{"formula": "Gd3AsS2", "sg": "P-3m1", "xc": "DFT (r2SCAN)", "calculated band gap [eV]": 0.00}
{"formula": "scandium hafnium nitride (Sc2Hf2N3)", "sg": "C2/m", "case": "(001)-oriented surface", "xc": "BEEF-vdW, on RPBE's structures", "adsorption energy of H by BEEF-vdW [eV]": -1.23}